Calculated properties

single-layer SnS2/Co (0001)
functional: r2SCAN+rVV10 with HSE06 band edges
remark: the sheet didn't stay whole; this method failed a lab check: a barrier's change between two contacts, against spectra
electron barrier: 0.341 eV
hole barrier: 2.122 eV

GaN–Mg0.7Nb0.3O1.24N0.14 interface
functional: dielectric-dependent PBE0
remark: a learned potential made the glass
calculated insulator gap: 4.988 eV